| Crystal | Symmetry | System | expt. | Functional | Remark | Result |
|---|---|---|---|---|---|---|
| ordered Sn0.75Si0.25O2 | Immm, No. 71 | (001) plane strained biaxially by +1.5% | - | GGA-PBE | - | mh* (harmonic average over directions) 1.531 m_0; energy difference ΔE with respect to the unstrained lattice 7.292 meV per atom; avg. in-plane stress (+ = tension) 6.432 GPa |
| ordered GeS0.5Te0.5 | Cm, No. 8 | uniaxial strain ε = +1.2% along [100] | - | GGA-PBEsol | doubtful | mh* (harmonic average over directions) 0.084 m_0 |
| HfWO5 | Pm, No. 6 | - | - | r2SCAN meta-GGA | - | mh* (harmonic average over directions) 2.197 m_0 |
| Na5SrCaP3 | I-4m2, No. 119 | - | - | revPBE+D3(BJ) | - | mh* (harmonic average over directions) 0.842 m_0 |
| gallium telluride | - | two-dimensional structure | - | GGA-PBEsol | doubtful | mh* (harmonic average over directions) 2.214 m_0 |
| In4Al2P3As3 | Pmm2 | - | - | r2SCAN+D3(BJ) | - | mh* (harmonic average over directions) 0.199 m_0 |
| PbCaZr2O6 | P4/mmm | - | - | GGA-PBEsol | doubtful | mh* (harmonic average over directions) 1.911 m_0 |
| Ba2ZrPbO6 | P4/mmm, No. 123 | uniaxial strain ε = -1.5% along [001] | - | GGA-PBEsol | doubtful | mh* (harmonic average over directions) 0.603 m_0 |
| 10H-silicon carbide | P3m1, No. 156 | uniaxial strain ε = +2% along [0001] | unstrained SiC (6H, P63mc): hole mass 1 m_e (single overall value) | GFN1-xTB (tight binding) | - | mh* (harmonic average over directions) 1.007 m_0; energy difference ΔE with respect to the unstrained lattice 5.834 meV per atom; stress along the uniaxial loading direction (positive for tension) 8.218 GPa |
| YAlO3 | Imma | -2.25% uniaxial strain along [100], other dimensions held | - | r2SCAN meta-GGA | doubtful | mh* (harmonic average over directions) 0.977 m_0 |
| CdSnMgO3 | Pmm2, No. 25 | - | - | r2SCAN meta-GGA | - | mh* (harmonic average over directions) 1.300 m_0 |
| silver aluminate | R3m, No. 160 | at a pressure of 3 GPa | - | GGA-PBE | - | mh* (harmonic average over directions) 1.328 m_0 |
| YScTa2O8 | P2, No. 3 | (001) plane strained biaxially by +0.8% | - | GGA-PBEsol | doubtful | mh* (harmonic average over directions) 2.734 m_0 |
| Ruddlesden-Popper Sr2ZrO4 | - | at a pressure of 4 GPa | - | rVV10 | - | mh* (harmonic average over directions) 1.473 m_0 |
| Pb3SSeTe | P3m1 | - | - | GGA-PBEsol | doubtful | mh* (harmonic average over directions) 0.106 m_0 |
| ordered Sn0.1Si0.4Ge0.5 | Cm, No. 8 | - | - | PBE+rVV10L | doubtful: the gap is so narrow that the bands may be inverted | mh* (harmonic average over directions) 0.117 m_0 |
| GaBP2 | R3m, No. 160 | - | - | vdW-DF-C09 | - | mh* (harmonic average over directions) 0.266 m_0; Hill shear modulus 77.94 GPa; modulus of elasticity (Hill average) 188.7 GPa; elastic stiffness coefficient c11 209.2 GPa; elastic stiffness coefficient c12 50.67 GPa |
| zincblende germanium carbide | F-43m, No. 216 | (110) plane strained biaxially by -1.5% | - | DFT-LDA | - | mh* (harmonic average over directions) 0.359 m_0; energy difference ΔE with respect to the unstrained lattice 9.027 meV per atom; avg. in-plane stress (+ = tension) -7.678 GPa |
| spinel ZnCr2S4 | Fd-3m | - | - | r2SCAN+rVV10 | - | mh* (harmonic average over directions) 1.810 m_0; largest single-site spin moment (m_max) 2.756 μ_B |
| Bi2S2ICl | Pmn21, No. 31 | - | - | PBE+D3(BJ) | - | mh* (harmonic average over directions) 0.853 m_0 |
| anatase-type tin dioxide | I41/amd, No. 141 | at a pressure of 9 GPa | - | WC | doubtful | mh* (harmonic average over directions) 4.088 m_0 |
| TaVO5 | Cm, No. 8 | uniaxial strain ε = +3% along [100] | - | GGA-PBE | - | mh* (harmonic average over directions) 2.460 m_0 |
| ordered Ge0.75Si0.25O2 | P2/m, No. 10 | - | - | optB86b-vdW | - | mh* (harmonic average over directions) 1.299 m_0 |
| rock-salt LiCl | Fm-3m | - | - | PW91 | doubtful | mh* (harmonic average over directions) 1.142 m_0 |
| Sc2SeTe2 | - | two-dimensional structure, +2.4% in-plane uniaxial strain perpendicular to the shortest lattice vector, other dimensions fixed | - | GGA-PBE | - | mh* (harmonic average over directions) 0.196 m_0; energy difference ΔE with respect to the unstrained lattice 3.150 meV per atom; uniaxial stress (tension positive) 1.661 N/m |
| lutetium oxide | R-3c, No. 167 | - | - | TPSS | doubtful: the result may have an error that comes from the set-up or the analysis | mh* (harmonic average over directions) 1.309 m_0 |
| InB5N6 | P-62m | - | - | r2SCAN+D3(BJ) | doubtful | mh* (harmonic average over directions) 0.732 m_0 |
| SnGeN2 | Ima2 | +0.5% biaxial strain in the (001) plane | - | GGA-PBE | - | mh* (harmonic average over directions) 0.638 m_0; energy difference ΔE with respect to the unstrained lattice 0.400 meV per atom; avg. in-plane stress (+ = tension) 1.076 GPa |
| MgZnIn4O8 | F-43m, No. 216 | - | - | GGA-PBE | doubtful | mh* (harmonic average over directions) 1.614 m_0 |
| Pb2HfTiO6 | P4mm | +0.8% biaxial strain in the (110) plane | - | GGA-PBEsol | - | mh* (harmonic average over directions) 0.518 m_0; energy difference ΔE with respect to the unstrained lattice 0.998 meV per atom; avg. in-plane stress (+ = tension) 1.747 GPa |
| InGaAl2O6 | R3, No. 146 | (0001) plane strained biaxially by +0.8% | - | GGA-PBE | doubtful | mh* (harmonic average over directions) 1.792 m_0 |
| NaNbSe2 | P63/mmc, No. 194 | (0001) plane strained biaxially by -2.4% | - | GGA-PBE | - | mh* (harmonic average over directions) 0.622 m_0 |